Computed values

DFT-r2SCAN gives a neutral Co-on-Al antisite in Hf3RhCoCuAl3 (P-6) (27-atom cell) a density of states within about 0.4 eV of the Fermi level of 0.431 states/eV per atom, a spin polarisation near the Fermi level of -0.35 % and a largest spin moment on one atom of 1.696 μB.
HSEsol predicts that V substituting for Mo (next to 4 Nb and 4 W) in Nb3W2Mo4 (P-3m1) (1 in 16) has a density of states within about 0.4 eV of the Fermi level of 0.439 states/eV per atom.
DFT-PBEsol predicts that HfCoGe (P4/nmm) has a density of states within about 0.4 eV of the Fermi level of 0.702 states/eV per atom.
DFT-PBEsol gives Ga3N2P (P3m1) a density of states within about 0.4 eV of the Fermi level of 0.070 states/eV per atom.
DFT-r2SCAN gives TiMo3S6Se2 (Pmm2) a density of states within about 0.4 eV of the Fermi level of 0.335 states/eV per atom.
r2SCAN+rVV10 predicts that Au substituting for Pd in SrPd4In (F-43m) (1 in 16) has a density of states within about 0.4 eV of the Fermi level of 0.398 states/eV per atom.
DFT-PBEsol predicts that a Ga substitutional on Al (Ga_{Al}) (12-fold site) in CoAl4 (I4/mmm) (substituted fraction x = 1/36) has a density of states within about 0.4 eV of the Fermi level of 0.438 states/eV per atom.
rMS-RPBEl gives a neutral vacancy on the Ca sublattice (V_{Ca}) in CaRh3GaGe (P-6m2) (36-atom supercell) a density of states within about 0.4 eV of the Fermi level of 0.507 states/eV per atom.
DFT-r2SCAN gives a neutral vacancy on the Ag sublattice (V_{Ag}) (site 4 of 4) in Ag7Cu2 (C2/m) (27-atom supercell) a density of states within about 0.4 eV of the Fermi level of 0.256 states/eV per atom.
DFT-r2SCAN predicts that a neutral vacancy on the Nb sublattice (V_{Nb}) (3-fold site) in NbN (P-62m) (36-atom supercell) has a density of states within about 0.4 eV of the Fermi level of 0.220 states/eV per atom.
BEEF-vdW predicts that neutral Si on the Ti site (Si_{Ti}) (site 1 of 2) in Ti2VSi3 (Amm2) (36-atom supercell) has a density of states within about 0.4 eV of the Fermi level of 0.637 states/eV per atom.
DFT-PBEsol gives a Pb substitutional on Mg (Pb_{Mg}) in Mg3Ru3Ga2B (P31m) (substituted fraction x = 1/9) a density of states within about 0.4 eV of the Fermi level of 0.445 states/eV per atom.
DFT-HSE06 predicts that an Ag substitutional on Rh (Ag_{Rh}) in YRh4B4 (P4_2/nmc) (12.5% Ag-doped) has a density of states within about 0.4 eV of the Fermi level of 0.290 states/eV per atom.
r2SCAN+D3(BJ) gives Sr3V2O5H2 (Immm) (remark: not the ground state) a density of states within about 0.4 eV of the Fermi level of 0.187 states/eV per atom, a spin polarisation near the Fermi level of 99.43 % and a largest spin moment on one atom of 1.469 μB.
HSE12s gives a Pd substitutional on Ag (Pd_{Ag}) (next to 3 In and 6 Sr) in SrAgIn (P31m) (substituted fraction x = 1/9) a density of states within about 0.4 eV of the Fermi level of 0.502 states/eV per atom.
r2SCAN+rVV10 gives a neutral vacancy on the vanadium sublattice (v_{V}) in VNi5 (Cmmm) (36-atom supercell) a density of states within about 0.4 eV of the Fermi level of 1.223 states/eV per atom.
DFT-HSE06 gives Zn substituting for V in A15 V3Pd (Pm-3n) (4.17% Zn) a density of states within about 0.4 eV of the Fermi level of 0.765 states/eV per atom.
GAM gives neutral Cu on the Ga site (Cu_{Ga}) in IrPdCuGa (F-43m) (32-atom supercell) a density of states within about 0.4 eV of the Fermi level of 0.586 states/eV per atom.
optPBE-vdW gives V2RhPt (Cmmm) a density of states within about 0.4 eV of the Fermi level of 0.925 states/eV per atom.
DFT-r2SCAN predicts that Nb substituting for Ta in HfTaVSi6 (P2) (1 in 4) has a density of states within about 0.4 eV of the Fermi level of 0.275 states/eV per atom.
DFT-PBEsol gives a Ni substitutional on Pt (Ni_{Pt}) (4-fold site) in Ba2Pt3CuGe4 (C222) (substituted fraction x = 1/9) a density of states within about 0.4 eV of the Fermi level of 0.515 states/eV per atom.
DFT-HSE06 gives a Ti substitutional on Nb (Ti_{Nb}) (site 1 of 2) in Hf2Nb3C5 (C2/m) (substituted fraction x = 1/9) a density of states within about 0.4 eV of the Fermi level of 0.227 states/eV per atom.
HSE03 predicts that a neutral vacancy on the Al sublattice (V_{Al}) (next to 8 Cu) in RuNiCu8Al2 (P3m1) (36-atom supercell) has a density of states within about 0.4 eV of the Fermi level of 0.382 states/eV per atom.
DFT-PBEsol gives a neutral vacancy on the Pt sublattice (V_{Pt}) in MgPtPdAg (Pmmm) (32-atom supercell) a density of states within about 0.4 eV of the Fermi level of 0.415 states/eV per atom.
DFT-HSE06 gives a Ga substitutional on Ge (Ga_{Ge}) in ZnGeAs2 (P-4m2) (substituted fraction x = 1/8) (remark: doubtful) a density of states within about 0.4 eV of the Fermi level of 0.187 states/eV per atom.
rVV10 predicts that HfSnPt2Se8 (C2/m) has a density of states within about 0.4 eV of the Fermi level of 0.265 states/eV per atom.
DFT-r2SCAN gives NbRuC (P4/nmm) a density of states within about 0.4 eV of the Fermi level of 0.594 states/eV per atom, a shear modulus (Hill average) of 171.1 GPa, a Young's modulus (Hill average) of 428.4 GPa, an elastic constant C11 of 482.1 GPa, an elastic constant C12 of 211.7 GPa and an elastic constant C13 of 172.4 GPa.
DFT-HSE06 predicts that ScFe2SiC (Cmcm) has a density of states within about 0.4 eV of the Fermi level of 0.424 states/eV per atom.
HISS predicts that a neutral Ta vacancy in TaNbRu4Co2 (P4/mmm) (32-atom cell) has a density of states within about 0.4 eV of the Fermi level of 0.781 states/eV per atom.
DFT (LDA) predicts that neutral Ti on the Cr site (Ti_{Cr}) in TiCrN (P4/nmm) (24-atom supercell) has a density of states within about 0.4 eV of the Fermi level of 0.571 states/eV per atom.
DFT-HSE06 gives a neutral Zr interstitial (Zr_{i}) in ZrPd5As (P4/mmm) (28-atom supercell) a density of states within about 0.4 eV of the Fermi level of 0.312 states/eV per atom.
HISS predicts that Ag2CuAl4 (Imm2) has a density of states within about 0.4 eV of the Fermi level of 0.272 states/eV per atom.